DFT results

r2SCAN+D3(BJ)-ATM gives the (010) facet of Hf6C5O (space group C2/m) (thickness t = 14.6 Å) a DOS within ~0.2 eV of E_F of 0.287 states/eV per atom.